gas-phase ion-pair formation e⁻ + AlMe2(nPr) → AlMe(nPr)⁺ + CH3⁻ + e⁻ by CCSD(T)//ωB97X-D3(BJ) (remark: not checked against measurements) => thermochemical reaction threshold ΔE(0 K) 9.42 eV
H⁻ production by DEA to gas-phase PdH₂ with PdH as the neutral fragment by PBE0-D3(BJ)//ωB97X-D3(BJ) (remark: not checked against measurements; a species has a lower, rearranged form) => thermochemical reaction threshold ΔE(0 K) 0.54 eV
gas-phase ion-pair formation e⁻ + AlEt2Cl → AlEtCl⁻ + C2H5⁺ + e⁻ by ωB97M-V//ωB97X-D3(BJ) (remark: not checked against measurements) => thermochemical reaction threshold ΔE(0 K) 9.72 eV
gas-phase ion-pair formation e⁻ + PtHMe3 → PtHMe2⁺ + CH3⁻ + e⁻ by PBE0-D3(BJ)//ωB97X-D3(BJ) (remark: not checked against measurements) => thermochemical reaction threshold ΔE(0 K) 8.73 eV